YSc4N5 in I4/m, (001) surface, 4.6 Å film by LDA (remark: doubtful: it includes the strain energy of another functional's geometry) => specific surface energy 1.39 J m⁻²
Al1 Ga3 N6 Sc2 in Cm by MACE-MPA-0 (machine-learned potential) => B0 138 GPa
cubic strontium nickel tungstate in Fm-3m by HSE06 => magnetic moment per atom 0.20 μB/atom
C2 Ge1 N8 Si3 in Pm by SevenNet-l3i5 (machine-learned potential) (remark: doubtful: the cell and its end members may not have kept one structure) => mixing enthalpy with respect to Pm Ge3Si3N8 and Pm C3Si3N8 -29.09 meV per atom
Ge1 Hf2 Si3 in C2, (1 0 0) facet, d_slab = 6.6 Å by PBEsol => density of states within about 0.2 eV of the Fermi energy 0.524 states/eV per atom
Li2 Mn1 N2 in P-3m1, O-for-N substitution, substitution level 1/18 by r2SCAN+rVV10 (remark: doubtful: the moment doesn't fit the electron count, so bands are partly filled on this k-mesh) => total spin magnetic moment of the cell 26.13 μB, highest spin magnetic moment among all atomic sites 2.616 μB
As3 Ga3 In1 Sb1 in Cm, (0 1 0) facet, d_slab = 8.3 Å by PBEsol => average nearest-neighbour interatomic distance 2.490 Å, slab thickness d between the centres of the outermost atoms 7.237 Å, minimum atomic pair distance r_min 2.424 Å
Nb1 Te4 W1 in Pmn2_1, nanosheet, 4 monolayers by PBE+D3(BJ) => cleavage energy 0.71 J m⁻²
W2HfSnS8 in Pmm2 by LDA (remark: doubtful: the cell and its end members may not have kept one structure) => mixing enthalpy with respect to Pmma WSnS4 and Pmma WHfS4 21.86 meV per atom
InAl3C3 in P-6m2, neutral C vacancy (4-fold site), 28-atom cell, from the pure elements by r2SCAN => defect formation enthalpy ΔHf -0.95 eV
Si2CGe in P3m1 by LAK => density of states within about 0.4 eV of the Fermi energy 0.098 states/eV per atom
C1 Si3 Sn2 in P321 by r2SCAN => theoretical electronic band gap 0.68 eV